Computed values

We ran GGA-PBEsol on the HfWNi4 (100) surface in C2/m (3.9 Å film) and found that its DOS near E_F (about ±0.2 eV) is 1.210 states/eV per atom.

We ran GGA-PBE on the ordered Cd0.5Zn0.5Se (11-20) surface in R3m (8.4 Å film) and found that its ionization energy is 5.74 eV.